DFT results

formula, space group, system, method, remark, result
gas-phase reaction MoO2F2 + CH3CH(CH3)OH → MoO2(CH3CH(CH3)O)F + HF, -, -, ωB97X-D3(BJ), -, "activation entropy at 298 K and 1 bar (from separated reactants, singlet path) -177.5 J/(mol K); zero-point contribution to the activation enthalpy (from separated reactants, singlet path) -5.0 kJ/mol"
non-crystalline HfO2 carrying 6.7 OH per nm² of surface, -, "C atom (in a molecule with no bond to the surface; bonded to O and Mo; one of 6 alike) of intact adsorbed Mo(CO)6, surface concentration Γ = 0.84 nm⁻²", r²SCAN+rVV10, "one small patch, and a learned potential made the glass", bond length C-O 1.14 Å; bond length C-Mo 2.06 Å; height above the adsorbate-free surface's top heavy atom 2.8 Å
gas-phase silylation TaH3Cp2 + Si2H6 → TaH2(SiH3)Cp2 + SiH4, -, -, ωB97M-V//ωB97X-D3(BJ), not checked against measurements, reaction enthalpy at 298 K -44.0 kJ/mol; Gibbs energy of reaction at 100 °C and 1 bar -37.6 kJ/mol; Gibbs energy of reaction at 200 °C and 1 bar -35.1 kJ/mol; Gibbs energy of reaction at 300 °C and 1 bar -32.6 kJ/mol; Gibbs energy of reaction at 400 °C and 1 bar -29.8 kJ/mol
amorphous InGaZnO_x (In/Ga/Zn molar ratio 1/2/1), -, "O atom (bonded to 2 In and 1 Ga; to 1 In, 1 Ga and 1 Zn without the defect; 2.75 Å from the defect) at an O vacancy (charge +2; the missing O was bonded to 1 In and 2 Zn; nearest metals Zn at 2.0 Å, In at 2.0 Å, Zn at 2.1 Å, Ga at 3.5 Å and In at 3.7 Å)", r²SCAN, "not checked against measurements; a learned potential made the glass; includes a lasting rearrangement of the glass; without the cell's charged background, about 0.2 eV higher per unit of positive charge; with the core hole its sign may differ", initial-state O 1s binding-energy shift (relative to its element's mean in the defect-free film) -0.16 eV; initial-state O 1s binding-energy shift (relative to the same atom without the defect) 0.51 eV
reaction Ni(Me-amd)2(g) + 7/2 CH3OH(g) → Ni(s) + 7/2 CO(g) + 2 N2(g) + 8 CH4(g), -, "Me-amd: N,N'-dimethylacetamidinate", RPBE//rev-vdW-DF2, "this method missed its lab check, putting depositions too far uphill", electronic reaction energy -3.87 eV; reaction free energy with each gas at 1 bar (200 °C) -10.55 eV; reaction free energy with each gas at 1 bar (300 °C) -11.76 eV; reaction free energy with each gas at 1 bar (400 °C) -12.95 eV
amorphous InGaZnO_x (In/Ga/Zn molar ratio 4/1/1), -, "H atom (of a hydroxyl; nearest O at 0.971 and 2.30 Å; its O has Ga at 1.93 Å (which has 5 O), In at 2.25 Å (6 O)) at interstitial H (charge +1; as a hydroxyl; nearest metals Ga at 2.3 Å, Ga at 2.6 Å, In at 2.7 Å, Zn at 3.2 Å and In at 3.2 Å)", r²SCAN, "such values missed their lab check, which had only other elements; a learned potential made the glass", quadrupole coupling C_Q of ²H 0.283 MHz; field-gradient asymmetry η 0.08
a-Ga-Zn-O (cation ratio Ga:Zn = 2:1), -, "O atom (neighbours Ga at 1.82 Å (which has 4 O), Ga at 1.83 Å (4 O), Zn at 2.02 Å (4 O); 2.28 Å from the defect) at an O vacancy (charge +2; the missing O was bonded to 3 Ga; nearest metals Ga at 2.3 Å, Ga at 2.4 Å, Ga at 2.7 Å, Zn at 2.9 Å and Ga at 3.1 Å)", r²SCAN ΔSCF, "not checked against measurements; a learned potential made the glass; includes a lasting rearrangement of the glass; without the cell's charged background, about 0.2 eV higher per unit of positive charge", core-level O 1s binding-energy shift (relative to its element's mean in the defect-free film) 0.55 eV
otherwise clean AlSb(110), -, "reaction H2(g) + CH3* → H* + CH4(g) (exchange with a surface group; the molecule's H atom bonds to the surface group's C atom, and the rest of the molecule stays on the surface) at a surface Al atom, a neighbouring Sb bears H, 1.61 nm² cell", ωB97M-V//r²SCAN+rVV10, not checked against measurements, "adsorption energy before reaction (negative if bound) -0.14 eV; reaction energy (from the separated reactants to the separated products) 0.14 eV; reaction energy (from the separated reactants to the separated products, at the best site found) -0.17 eV; reaction energy (from the separated reactants to the adsorbed products, before desorption) -0.14 eV; desorption energy of the gaseous product 0.28 eV"
Q³ α-cristobalite SiO2(101) surface (4.9 SiOH nm⁻²), -, "band of the antisymmetric Ru-C stretch of CH bonded to two C and Ru (mixed with the skeletal bend at CH bonded to two C and Ru; one mode per cell) at the reacting site before the step O-Ru(C5H5)* + H2O → O-Ru(OH)* + CpH (earlier: RuCp2 binds at O-H and loses Cp as CpH), A_cell = 1.6 nm²", rev-vdW-DF2, -, mean length of the stretching bonds 2.096 Å
bare InAs(110), -, "band of the rock of CH3 bonded to Si (the highest in wavenumber of 3 such; 3 modes per cell) at the reacting site after the step SiMe3(NMe2) → SiMe3* + NMe2*, 1.6 nm² cell", GGA-PBEsol, the product may have lower forms, harmonic wavenumber (intensity-weighted mean) 815 cm-1
H2O2 + bare rutile SnO2(110) system, -, "coverage 0.78 per nm², reacted: split into O2H (on Sn) and H (on O), 1 O-H bond opened", RPBE-D3//r²SCAN+rVV10, depends on the slab's thickness; other products may be lower, reactive adsorption energy from the gas (negative if exothermic) -1.62 eV
zinc-blende GaP, F-43m, "Ti on Ga's site, charge -1, spin 1, about Td symmetry, nucleus: P with 3 Ga at 2.33 Å and 1 Ti at 2.45 Å, 2.45 Å from the atom with the most spin, mean of 4 alike", PBEsol on HSE06 geometries, -, net spin on the atom (in its Voronoi cell) 0.035 electrons
the reaction NH3* + F* → NH2* + HF* on Si-terminated ZrSi2(021) (axes c < a < b), -, -, harmonic transition-state theory on RPBE//rev-vdW-DF2, -, "log10 of the forward rate constant in s⁻¹ (200 °C, per site at unit coverages) 1.9; log10 of the forward rate constant in s⁻¹ (300 °C, per site at unit coverages) 3.8; log10 of the forward rate constant in s⁻¹ (400 °C, per site at unit coverages) 5.1; log10 of the backward rate constant in s⁻¹ (300 °C, per site at unit coverages) 7.7"
Mo, Im-3m, "interstitial I, under 1 bar each of HI and H2, if no compound forms", RPBE on rescaled r²SCAN geometries, "not checked against measurements; the small cell strains the interstitial, raising its energy", log10 of the solubility in I atoms per host atom (100 °C) -149.8; log10 of the solubility in I atoms per host atom (400 °C) -85.2; log10 of the solubility in I atoms per host atom (800 °C) -55.1
Si3N4(0001) (beta phase) with surface concentrations of 6.0 × 10¹⁴ F/cm² and 6.0 × 10¹⁴ NH/cm², -, "ligand transfer F* + AlCl(CH3)2 → Cl* + AlF(CH3)2, which hands Cl to a top Si atom (originally bonded to 3 N and 1 F), A = 1.50 nm² per surface cell", ωB97M-V//r²SCAN+rVV10, r2SCAN+rVV10 missed its lab check on barriers; a higher saddle may lie on the way, "activation barrier (from the adsorbed state) 1.57 eV; transition-state energy (relative to the separated reactants) 0.65 eV; overall barrier (largest rise from any state to a later one, desorption included) 1.57 eV"
H-terminated Si(001)-(2×1) under +1.5% in-plane strain, -, "neutral Bi atom on Si's site, lateral cell area of 2.44 nm²", RPBE//r²SCAN+rVV10, r2SCAN+rVV10 missed its lab check, "segregation energy from the ninth atomic layer to the sixth atomic layer (negative if favourable) 0.00 eV; segregation energy from the ninth atomic layer to the top atomic layer, with that site's H gone to the gas as ½ H2 (negative if favourable) -1.83 eV"
Ti(CH3CH(CH3)O)4 adsorbed on Si-terminated C54-TiSi2(111) precovered with 4.4 I per nm², -, 1.82 nm² cell, rev-vdW-DF2, this method missed its lab check on clean surfaces, adsorption energy (negative if bound) -0.76 eV
SiCl3CH3(ads) → SiCl2CH3(ads) + Cl(ads) on Ti5Si3(0001) with mixed Si/Ti termination, -, -, RPBE//rev-vdW-DF2, not checked against measurements; the program warned about an electronic state, reaction energy (each species adsorbed separately) -2.92 eV
carborundum (SiC), F-43m, "Ga_Si at the Si core of the Lomer edge dislocation, Burgers vector 1/2⟨110⟩, line along ⟨110⟩, glide plane (001), core structure: 5/7 ring, one defect per 12.3 Å of line", HSE06 on r²SCAN geometries, not checked against measurements; the crystal between the cell's cores is strongly sheared, "most stable charge state (at the core, Fermi level at mid-gap) -1 e; most stable charge state (in the bulk, Fermi level at mid-gap) -1 e; transition level above the bulk valence band (0/-1, at the core) 0.47 eV; transition level above the bulk valence band (0/-1, in the bulk) 0.25 eV"
interstitial H near the interface of amorphous Al2O3 on bixbyite In2O3(001), -, "1.2 Å into the amorphous Al2O3 from interface 1, bonded to 1 O at charge +1, bonded to 2 In at charge -1", HSE06, one site in one model, "net spin moment (charge state +1) 0.00 μB; length of the H atom's shortest bond, to O (charge state +1) 0.987 Å; intrinsic atomic orbital (IAO) charge of the H atom (charge state +1) 0.37 e"
non-crystalline InGaZnO4 carrying 6.9 OH per nm² of surface, -, "C atom (bonded to 2 H, N and C; C-N 1.45 Å, C-C 1.53 Å; one of 2 alike) of intact adsorbed SiH2(NEt2)2, surface concentration Γ = 0.43 nm⁻²", HSE06 ΔSCF on r²SCAN+rVV10 geometries, "not checked against measurements; one small patch, and a learned potential made the glass; the surface is metastable, as it has a lower form; at best metastable, as a reacted form is lower; a bond of the surface opens", "core-level C 1s binding-energy shift (relative to C bonded to 2 H, N and C in gaseous SiH2(NEt2)2) -0.94 eV"
near-interfacial O_i defect in the SiO2-on-4H-SiC(11-20) structure, -, "distance to interface 1 = 0.0 Å, in a-SiO2, CN(Si) = 3 at q = +2, CN(Si) = 2 at q = -2", HISS, one site in one model; a metastable level in HSE06; includes a wider rearrangement of the stack; the defect moves or rebonds away from this site; its depth differs with its charge; the same calculation in HSE06 missed its lab check, transition level above valence band of 4H-SiC (+2/+1) 1.58 eV; transition level above valence band of 4H-SiC (+1/0) 0.86 eV
clean Rh(111), -, "C atom (in C6H18HfN3; bonded to 3 H and N; C-N 1.47 Å; one of 5 alike) of the adsorbed product of the step Hf(NMe2)4 → Hf(NMe2)3* + NMe2*, surface concentration Γ = 1.01 nm⁻²", r²SCAN ΔSCF on r²SCAN+rVV10 geometries, not checked against measurements; the product may have lower forms, "core-level C 1s binding-energy shift (relative to C bonded to 3 H and N in gaseous Hf(NMe2)4, a mean over 8 such atoms, after adding the adsorbate-free surface's work function) -0.40 eV; initial-state part of the C 1s shift (relative to C bonded to 3 H and N in gaseous Hf(NMe2)4, a mean over 8 such atoms, after adding the adsorbate-free surface's work function) 1.98 eV; final-state (screening) part of the C 1s shift (relative to C bonded to 3 H and N in gaseous Hf(NMe2)4, a mean over 8 such atoms, after adding the adsorbate-free surface's work function) -2.38 eV"
clean Co(0001), -, "W atom (in F5W; bonded to 5 F, and to Co of the surface) of the adsorbed product of the step WF6 → WF5* + F*, surface concentration Γ = 1.19 nm⁻²", PBEsol ΔSCF on r²SCAN+rVV10 geometries, "its lab check passed, but had no case like this; its calibration, in a metal, may not carry over; the product may have lower forms; about the mean of a spin-split line; less sure for a transition metal in a compound", "core-level W 4f7/2 binding energy (from the Fermi level, calibrated to one measured line) 33.66 eV"